Calculated properties

## hydrogenated amorphous silicon carbonitride (SiCN:H) with 39% H (modelled as Si36N22C28H54), reaction Si-C + H2O → Si-OH + H-C of one molecule with one Si-C bond, at one 1.85 Å bond picked as typical, with the attacked Si bonded to 1 H, 1 N and 2 C, and the leaving C to 1 H and 3 Si at angles of 106°, 110° and 116° to the bond
transition-state theory on r2SCAN+rVV10 results
remark: not checked against measurements; the glass is a bond-switching model; no tunnelling or back reaction
log10(A/s⁻¹) at 25 °C (ZPE term included in A): 14.2
log10 of the first-order rate constant in s⁻¹ at 400 °C for a molecule adjacent to the bond: -9.8
log₁₀ of the pseudo-first-order rate constant per bond in s⁻¹, in equilibrium with gas at 1 bar and 400 °C: -12.4
log10(A/s⁻¹) at 400 °C (ZPE term included in A): 12.9
log10 of the first-order rate constant in s⁻¹ at 900 °C for a molecule adjacent to the bond: -0.6
log₁₀ of the pseudo-first-order rate constant per bond in s⁻¹, in equilibrium with gas at 1 bar and 900 °C: -4.8

## phosphorus-doped oxide (PSG) with 1 P per 8 Si (Si32P4O74 cell), reaction Si-O + H2O → Si-OH + H-O of one molecule with one Si-O bond, for one representative 1.6 Å Si–O bond, attacked Si coordinated by 4 O, leaving O by 2 Si, Si–O–Si angle 161°
transition-state theory on r2SCAN+rVV10 results
remark: not checked against measurements; the glass is a bond-switching model; no tunnelling or back reaction
log10(A/s⁻¹) at 25 °C (ZPE term included in A): 10.9
log10 of the first-order rate constant in s⁻¹ at 400 °C for a molecule adjacent to the bond: -2.7
log₁₀ of the pseudo-first-order rate constant per bond in s⁻¹, in equilibrium with gas at 1 bar and 400 °C: -5.9
log10(A/s⁻¹) at 400 °C (ZPE term included in A): 10.7
log10 of the first-order rate constant in s⁻¹ at 900 °C for a molecule adjacent to the bond: 2.9
log₁₀ of the pseudo-first-order rate constant per bond in s⁻¹, in equilibrium with gas at 1 bar and 900 °C: -1.2

## OSG (SiCOH) with one methyl group per three Si atoms (modeled as Si30C10O55H30), reaction Si-CH3 + HCl → Si-Cl + CH4 of one molecule with one Si-CH3 bond, attack on Si bonded to 3 O and 1 C, cleaving one 1.84 Å bond to C that carries 3 H and 1 Si, at 111°, 111° and 111° to that bond, site chosen for low product energy
transition-state theory on r2SCAN+rVV10 results
remark: not checked against measurements; the glass is a bond-switching model; no tunnelling or back reaction
log10(A/s⁻¹) at 25 °C (ZPE term included in A): 11.8
log10 of the first-order rate constant in s⁻¹ at 400 °C for a molecule adjacent to the bond: -4.7
log₁₀ of the pseudo-first-order rate constant per bond in s⁻¹, in equilibrium with gas at 1 bar and 400 °C: -8.4
log10(A/s⁻¹) at 400 °C (ZPE term included in A): 11.7
log10 of the first-order rate constant in s⁻¹ at 900 °C for a molecule adjacent to the bond: 2.2
log₁₀ of the pseudo-first-order rate constant per bond in s⁻¹, in equilibrium with gas at 1 bar and 900 °C: -2.4

## SiO2 in the amorphous state, reaction Si-O + CH3OH → Si-OCH3 + H-O of one molecule with one Si-O bond, for one representative 1.63 Å Si–O bond, attacked Si coordinated by 4 O, leaving O by 2 Si, Si–O–Si angle 126°
transition-state theory on r2SCAN+rVV10 results
remark: not checked against measurements; a learned potential made the glass; the highest of 2 saddles; no tunnelling or back reaction
log10(A/s⁻¹) at 900 °C (ZPE term included in A): 12.7

## organosilicate glass (SiCOH) with two methyl groups to three Si (modelled as Si27C18O45H54), reaction Si-O + H2S → Si-SH + H-O of one molecule with one Si-O bond, at one 1.63 Å bond picked for a low transition state, with the attacked Si bonded to 3 O and 1 C, and the leaving O to 2 Si at an angle of 140° to the bond
transition-state theory on r2SCAN+rVV10 results
remark: not checked against measurements; the glass is a bond-switching model; rough, as the saddle's unstable mode wasn't resolved; no tunnelling or back reaction
log10(A/s⁻¹) at 900 °C (ZPE term included in A): 10.8

## CH2-bridged OSG (SiCOH) with CH2 at 25% of the bridging sites (modeled as Si32C16O48H32), reaction Si-O + HCl → Si-Cl + H-O of one molecule with one Si-O bond, one site selected for low final-state energy, d(Si–O) = 1.63 Å, ∠Si–O–Si = 148°, attacked Si with 3 O and 1 C neighbors, leaving O with 2 Si
transition-state theory on r2SCAN+rVV10 results
remark: not checked against measurements; the glass is a bond-switching model; rough, as the saddle's unstable mode wasn't resolved; no tunnelling or back reaction
log10(A/s⁻¹) at 25 °C (ZPE term included in A): 10.9
log10 of the first-order rate constant in s⁻¹ at 400 °C for a molecule adjacent to the bond: -0.8
log₁₀ of the pseudo-first-order rate constant per bond in s⁻¹, in equilibrium with gas at 1 bar and 400 °C: -6.9
log10(A/s⁻¹) at 400 °C (ZPE term included in A): 11.5
log10 of the first-order rate constant in s⁻¹ at 900 °C for a molecule adjacent to the bond: 4.6
log₁₀ of the pseudo-first-order rate constant per bond in s⁻¹, in equilibrium with gas at 1 bar and 900 °C: -1.7

## borophosphosilicate glass (BPSG) with 3 B and 2 P atoms per 14 Si atoms (Si28B6P4O75 cell), reaction B-O + HCl → B-Cl + H-O of one molecule with one B-O bond, B–O scission at a site chosen as representative, 1.35 Å bond, target B bound to 3 O, leaving-group O shared by 1 B and 1 Si with a bridging angle of 142°
transition-state theory on r2SCAN+rVV10 results
remark: not checked against measurements; the glass is a bond-switching model; the highest of 2 saddles; no tunnelling or back reaction
log10(A/s⁻¹) at 25 °C (ZPE term included in A): 12.1
log10 of the first-order rate constant in s⁻¹ at 400 °C for a molecule adjacent to the bond: 0.2
log₁₀ of the pseudo-first-order rate constant per bond in s⁻¹, in equilibrium with gas at 1 bar and 400 °C: -5.5
log10(A/s⁻¹) at 400 °C (ZPE term included in A): 11.9
log10 of the first-order rate constant in s⁻¹ at 900 °C for a molecule adjacent to the bond: 5.1
log₁₀ of the pseudo-first-order rate constant per bond in s⁻¹, in equilibrium with gas at 1 bar and 900 °C: -0.8

## amorphous MgSiO3, reaction Si-O + NH3 → Si-NH2 + H-O of one molecule with one Si-O bond, at one 1.65 Å bond picked for a low transition state, with the attacked Si bonded to 4 O, and the leaving O to 1 Si and 2 Mg at angles of 93° and 113° to the bond
transition-state theory on r2SCAN+rVV10 results
remark: not checked against measurements; a learned potential made the glass; other bonds change too; the highest of 2 saddles; includes the molecule's move from another atom, where it may react more easily; rough, as the saddle's unstable mode wasn't resolved; no tunnelling or back reaction
log10(A/s⁻¹) at 25 °C (ZPE term included in A): 12.8
log10(A/s⁻¹) at 400 °C (ZPE term included in A): 12.7
log10(A/s⁻¹) at 900 °C (ZPE term included in A): 12.7

## CaMgSi2O6 in the amorphous state, reaction Ca-O + H2O → Ca-OH + H-O of one molecule with one Ca-O bond, at one 2.36 Å bond picked as typical, with the attacked Ca bonded to 6 O, and the leaving O to 1 Si, 1 Mg and 1 Ca at angles of 104° and 129° to the bond
transition-state theory on r2SCAN+rVV10 results
remark: not checked against measurements; a learned potential made the glass; other bonds change too; the attacked bond doesn't fully break; no tunnelling or back reaction
log10(A/s⁻¹) at 25 °C (ZPE term included in A): 12.9
log10(A/s⁻¹) at 400 °C (ZPE term included in A): 12.8
log10(A/s⁻¹) at 900 °C (ZPE term included in A): 12.8

## hydrogenated amorphous silicon nitride (SiN:H) with 20% H (modelled as Si44N62H26), reaction Si-H + H2O → Si-OH + H2 of one molecule with one Si-H bond, at one 1.47 Å bond picked as typical, with the attacked Si bonded to 1 H and 3 N, and the leaving H to 1 Si
transition-state theory on r2SCAN+rVV10 results
remark: not checked against measurements; the glass is a bond-switching model; no tunnelling or back reaction
log10(A/s⁻¹) at 25 °C (ZPE term included in A): 14.9
log10 of the first-order rate constant in s⁻¹ at 400 °C for a molecule adjacent to the bond: -3.4
log₁₀ of the pseudo-first-order rate constant per bond in s⁻¹, in equilibrium with gas at 1 bar and 400 °C: -5.7
log10(A/s⁻¹) at 400 °C (ZPE term included in A): 13.5
log10 of the first-order rate constant in s⁻¹ at 900 °C for a molecule adjacent to the bond: 3.4
log₁₀ of the pseudo-first-order rate constant per bond in s⁻¹, in equilibrium with gas at 1 bar and 900 °C: -1.1

## Si4O5N2 in the amorphous state, reaction Si-O + H2O → Si-OH + H-O of one molecule with one Si-O bond, a single 1.64 Å bond, picked for its low TS energy, between the attacked Si (bound to 3 O, 1 N) and the leaving O (bound to 2 Si, bond angle 94°)
transition-state theory on r2SCAN+rVV10 results
remark: not checked against measurements; a learned potential made the glass; no tunnelling or back reaction
log10(A/s⁻¹) at 25 °C (ZPE term included in A): 13.2
log10 of the first-order rate constant in s⁻¹ at 400 °C for a molecule adjacent to the bond: 6.4
log₁₀ of the pseudo-first-order rate constant per bond in s⁻¹, in equilibrium with gas at 1 bar and 400 °C: 3.6
log10(A/s⁻¹) at 400 °C (ZPE term included in A): 12.2
log10 of the first-order rate constant in s⁻¹ at 900 °C for a molecule adjacent to the bond: 8.5
log₁₀ of the pseudo-first-order rate constant per bond in s⁻¹, in equilibrium with gas at 1 bar and 900 °C: 4.4

## Si-rich a-SiN:H with 13 at.% H (Si52N56H16 model), reaction Si-N + HF → Si-F + H-N of one molecule with one Si-N bond, N bound to 3 Si is displaced from Si with 1 H and 3 N ligands, at a single representative 1.71 Å bond forming Si–N–Si angles of 115° and 118°
transition-state theory on r2SCAN+rVV10 results
remark: not checked against measurements; the glass is a bond-switching model; rough, as the saddle's unstable mode wasn't resolved; the attacked bond doesn't fully break; no tunnelling or back reaction
log10(A/s⁻¹) at 25 °C (ZPE term included in A): 12.0
log10 of the first-order rate constant in s⁻¹ at 400 °C for a molecule adjacent to the bond: 4.4
log₁₀ of the pseudo-first-order rate constant per bond in s⁻¹, in equilibrium with gas at 1 bar and 400 °C: -2.6
log10(A/s⁻¹) at 400 °C (ZPE term included in A): 12.2
log10 of the first-order rate constant in s⁻¹ at 900 °C for a molecule adjacent to the bond: 7.8
log₁₀ of the pseudo-first-order rate constant per bond in s⁻¹, in equilibrium with gas at 1 bar and 900 °C: 0.7

## non-crystalline SiC hydrogenated to 42 at.% H (cell formula Si40C44H60), reaction Si-Si + H2O → Si-OH + H-Si of one molecule with one Si-Si bond, at one 2.49 Å bond picked for a low product, with the attacked Si bonded to 1 H, 2 C and 1 Si, and the leaving Si to 3 C and 1 Si at angles of 98°, 107° and 135° to the bond
transition-state theory on r2SCAN+rVV10 results
remark: not checked against measurements; the glass is a bond-switching model; no tunnelling or back reaction
log10(A/s⁻¹) at 900 °C (ZPE term included in A): 11.9

## amorphous SiBCN with 8% H (modelled as Si28B24N54C8H10), reaction Si-N + NH3 → Si-NH2 + H-N of one molecule with one Si-N bond, at one 1.74 Å bond picked as typical, with the attacked Si bonded to 4 N, and the leaving N to 1 B and 2 Si at angles of 116° and 121° to the bond
transition-state theory on r2SCAN+rVV10 results
remark: not checked against measurements; the glass is a bond-switching model; other bonds change too; the attacked bond doesn't fully break; no tunnelling or back reaction
log10(A/s⁻¹) at 25 °C (ZPE term included in A): 15.5
log10(A/s⁻¹) at 400 °C (ZPE term included in A): 14.2
log10(A/s⁻¹) at 900 °C (ZPE term included in A): 13.8

## Si30B8O72 glass (a borosilicate with cation ratio B:Si = 4:15), reaction B-O + HF → B-F + H-O of one molecule with one B-O bond, one reaction site chosen for a low transition state: 1.37 Å bond, attacked B 3-fold coordinated by O, leaving O linked to 1 B and 1 Si at 124° from the bond
transition-state theory on r2SCAN+rVV10 results
remark: not checked against measurements; the glass is a bond-switching model; no tunnelling or back reaction
log10(A/s⁻¹) at 25 °C (ZPE term included in A): 13.7
log10 of the first-order rate constant in s⁻¹ at 400 °C for a molecule adjacent to the bond: 6.2
log₁₀ of the pseudo-first-order rate constant per bond in s⁻¹, in equilibrium with gas at 1 bar and 400 °C: 3.5
log10(A/s⁻¹) at 400 °C (ZPE term included in A): 12.8
log10 of the first-order rate constant in s⁻¹ at 900 °C for a molecule adjacent to the bond: 8.8
log₁₀ of the pseudo-first-order rate constant per bond in s⁻¹, in equilibrium with gas at 1 bar and 900 °C: 4.4

## organosilicate glass (SiCOH) with one methyl group to each Si (modelled as Si22C22O33H66), reaction Si-O + HBr → Si-Br + H-O of one molecule with one Si-O bond, at one 1.64 Å bond picked for a low transition state, with the attacked Si bonded to O at 1.62, O at 1.64, O at 1.65 and C at 1.84 Å, and the leaving O to 2 Si at an angle of 127° to the bond
transition-state theory on r2SCAN+rVV10 results
remark: not checked against measurements; the glass is a bond-switching model; rough, as the saddle's unstable mode wasn't resolved; no tunnelling or back reaction
log10(A/s⁻¹) at 900 °C (ZPE term included in A): 11.6

## amorphous Al2O3, reaction Al-O + H2S → Al-SH + H-O of one molecule with one Al-O bond, at one 1.77 Å bond picked for a low transition state, with the attacked Al bonded to 4 O, and the leaving O to 3 Al at angles of 91° and 138° to the bond
transition-state theory on r2SCAN+rVV10 results
remark: not checked against measurements; a learned potential made the glass; other bonds change too; the attacked bond doesn't fully break; no tunnelling or back reaction
log10(A/s⁻¹) at 25 °C (ZPE term included in A): 14.4
log10(A/s⁻¹) at 400 °C (ZPE term included in A): 13.6
log10(A/s⁻¹) at 900 °C (ZPE term included in A): 13.4

## amorphous SiOCN with 11% H (modelled as Si40O40N18C10H14), reaction Si-C + H2 → Si-H + H-C of one molecule with one Si-C bond, at one 1.93 Å bond picked as typical, with the attacked Si bonded to 1 O, 1 N and 2 C, and the leaving C to 4 Si at angles of 102°, 107° and 113° to the bond
transition-state theory on r2SCAN+rVV10 results
remark: not checked against measurements; the glass is a bond-switching model; other bonds change too; no tunnelling or back reaction
log10(A/s⁻¹) at 900 °C (ZPE term included in A): 13.0

## a-Si:H supercell of composition H12Si108 (hydrogen atomic fraction 10%), reaction Si-H + HF → Si-F + H2 of one molecule with one Si-H bond, at one 1.5 Å bond picked for a low product, with the attacked Si bonded to 1 H and 3 Si, and the leaving H to 1 Si
transition-state theory on r2SCAN+rVV10 results
remark: not checked against measurements; a learned potential made the glass; no tunnelling or back reaction
log10(A/s⁻¹) at 25 °C (ZPE term included in A): 13.7
log10 of the first-order rate constant in s⁻¹ at 400 °C for a molecule adjacent to the bond: 2.1
log10(A/s⁻¹) at 400 °C (ZPE term included in A): 12.9
log10 of the first-order rate constant in s⁻¹ at 900 °C for a molecule adjacent to the bond: 6.4
log10(A/s⁻¹) at 900 °C (ZPE term included in A): 12.6

## amorphous SiO2 with one OH group per six Si atoms (Si36O75H6 model), reaction Si-O + H2 → Si-H + H-O of one molecule with one Si-O bond, for one representative 1.61 Å Si–O bond, attacked Si coordinated by 4 O, leaving O by 2 Si, Si–O–Si angle 134°
transition-state theory on r2SCAN+rVV10 results
remark: not checked against measurements; the glass is a bond-switching model; no tunnelling or back reaction
log10(A/s⁻¹) at 25 °C (ZPE term included in A): 9.7
log10 of the first-order rate constant in s⁻¹ at 400 °C for a molecule adjacent to the bond: -10.6
log₁₀ of the pseudo-first-order rate constant per bond in s⁻¹, in equilibrium with gas at 1 bar and 400 °C: -14.0
log10(A/s⁻¹) at 400 °C (ZPE term included in A): 9.9
log10 of the first-order rate constant in s⁻¹ at 900 °C for a molecule adjacent to the bond: -1.9
log₁₀ of the pseudo-first-order rate constant per bond in s⁻¹, in equilibrium with gas at 1 bar and 900 °C: -5.3

## Si2N2O in the amorphous state, reaction Si-O + HCl → Si-Cl + H-O of one molecule with one Si-O bond, attack on Si bonded to 1 O and 3 N, cleaving one typical 1.64 Å bond to O that bridges 2 Si at 126°
transition-state theory on r2SCAN+rVV10 results
remark: not checked against measurements; a learned potential made the glass; rough, as the saddle's unstable mode wasn't resolved; no tunnelling or back reaction
log10(A/s⁻¹) at 900 °C (ZPE term included in A): 12.2

## amorphous silicon oxyfluoride (SiOF) whose F atomic fraction is 7% (represented by Si36F8O68), reaction Si-F + HBr → Si-Br + HF of one molecule with one Si-F bond, one typical site, r(Si–F) = 1.57 Å, CN of attacked Si = 1 F + 3 O, CN of leaving F = 1 Si
transition-state theory on r2SCAN+rVV10 results
remark: not checked against measurements; the glass is a bond-switching model; no tunnelling or back reaction
log10(A/s⁻¹) at 25 °C (ZPE term included in A): 12.4
log10 of the first-order rate constant in s⁻¹ at 400 °C for a molecule adjacent to the bond: -3.5
log₁₀ of the pseudo-first-order rate constant per bond in s⁻¹, in equilibrium with gas at 1 bar and 400 °C: -7.0
log10(A/s⁻¹) at 400 °C (ZPE term included in A): 11.8
log10 of the first-order rate constant in s⁻¹ at 900 °C for a molecule adjacent to the bond: 2.9
log₁₀ of the pseudo-first-order rate constant per bond in s⁻¹, in equilibrium with gas at 1 bar and 900 °C: -1.7

## a-SiOₓ (x = 1.5, Si44O66 model), reaction Si-Si + NH3 → Si-NH2 + H-Si of one molecule with one Si-Si bond, one typical bond, r = 2.29 Å, attacked Si with CN_O = 2 and CN_Si = 2, leaving Si with CN_O = 1 and CN_Si = 3, leaving-atom angles to the bond 101°/104°/110°
transition-state theory on r2SCAN+rVV10 results
remark: not checked against measurements; the glass is a bond-switching model; other bonds change too; no tunnelling or back reaction
log10(A/s⁻¹) at 25 °C (ZPE term included in A): 12.8
log10 of the first-order rate constant in s⁻¹ at 400 °C for a molecule adjacent to the bond: -13.0
log₁₀ of the pseudo-first-order rate constant per bond in s⁻¹, in equilibrium with gas at 1 bar and 400 °C: -15.0
log10(A/s⁻¹) at 400 °C (ZPE term included in A): 11.6
log10 of the first-order rate constant in s⁻¹ at 900 °C for a molecule adjacent to the bond: -2.9
log₁₀ of the pseudo-first-order rate constant per bond in s⁻¹, in equilibrium with gas at 1 bar and 900 °C: -6.4

## amorphous sp²-bonded BN, reaction B-N + H2 → B-H + H-N of one molecule with one B-N bond, at one 1.51 Å bond picked for a low transition state and for a low product, with the attacked B bonded to 3 N, and the leaving N to 3 B at angles of 105° and 135° to the bond
transition-state theory on r2SCAN+rVV10 results
remark: not checked against measurements; the glass is a bond-switching model; the highest of 3 saddles; no tunnelling or back reaction
log10(A/s⁻¹) at 900 °C (ZPE term included in A): 12.7

## non-crystalline silicon oxycarbide containing 9 atom % C but no H (simulation cell Si42C10O64), reaction Si-O + H2O → Si-OH + H-O of one molecule with one Si-O bond, single site chosen for a low-energy TS and product: bond length 1.68 Å, Si under attack bound to 3 O and 1 C, departing O bound to 2 Si with a bond angle of 125°
transition-state theory on r2SCAN+rVV10 results
remark: not checked against measurements; the glass is a bond-switching model; no tunnelling or back reaction
log10(A/s⁻¹) at 25 °C (ZPE term included in A): 12.0
log10 of the first-order rate constant in s⁻¹ at 400 °C for a molecule adjacent to the bond: 8.7
log₁₀ of the pseudo-first-order rate constant per bond in s⁻¹, in equilibrium with gas at 1 bar and 400 °C: 6.3
log10(A/s⁻¹) at 400 °C (ZPE term included in A): 11.3
log10 of the first-order rate constant in s⁻¹ at 900 °C for a molecule adjacent to the bond: 9.5
log₁₀ of the pseudo-first-order rate constant per bond in s⁻¹, in equilibrium with gas at 1 bar and 900 °C: 5.9

## amorphous HfO2, reaction Hf-O + H2O → Hf-OH + H-O of one molecule with one Hf-O bond, at one 2.21 Å bond picked as typical, with the attacked Hf bonded to 6 O, and the leaving O to 4 Hf at angles of 92°, 97° and 121° to the bond
transition-state theory on r2SCAN+rVV10 results
remark: not checked against measurements; a learned potential made the glass; other bonds change too; rough, as the saddle's unstable mode wasn't resolved; no tunnelling or back reaction
log10(A/s⁻¹) at 25 °C (ZPE term included in A): 13.9
log10(A/s⁻¹) at 400 °C (ZPE term included in A): 13.5
log10(A/s⁻¹) at 900 °C (ZPE term included in A): 13.4

## SrTiO3 in the amorphous state, reaction Ti-O + H2O → Ti-OH + H-O of one molecule with one Ti-O bond, at a representative 1.87 Å Ti–O bond, attacked Ti coordinated by 4 O, leaving O by 2 Ti and 2 Sr at 89°, 91° and 136° to the bond
transition-state theory on r2SCAN+rVV10 results
remark: not checked against measurements; a learned potential made the glass; other bonds change too; includes the molecule's move from another atom, where it may react more easily; rough, as the saddle's unstable mode wasn't resolved; leaves out any barrier to the bond's final parting; a higher saddle may lie on the way; no tunnelling or back reaction
log10(A/s⁻¹) at 25 °C (ZPE term included in A): 13.9
log10(A/s⁻¹) at 400 °C (ZPE term included in A): 13.3
log10(A/s⁻¹) at 900 °C (ZPE term included in A): 13.2

## amorphous SiOₓ with x = 1.75 (modelled as Si40O70), reaction Si-O + NH3 → Si-NH2 + H-O of one molecule with one Si-O bond, at one 1.63 Å bond picked as typical, with the attacked Si bonded to 3 O and 1 Si, and the leaving O to 2 Si at an angle of 147° to the bond
transition-state theory on r2SCAN+rVV10 results
remark: not checked against measurements; the glass is a bond-switching model; other bonds change too; includes the molecule's move from another atom, where it may react more easily; the attacked bond doesn't fully break; no tunnelling or back reaction
log10(A/s⁻¹) at 25 °C (ZPE term included in A): 15.1
log10 of the first-order rate constant in s⁻¹ at 400 °C for a molecule adjacent to the bond: -1.3
log10(A/s⁻¹) at 400 °C (ZPE term included in A): 13.8
log10 of the first-order rate constant in s⁻¹ at 900 °C for a molecule adjacent to the bond: 4.8
log10(A/s⁻¹) at 900 °C (ZPE term included in A): 13.4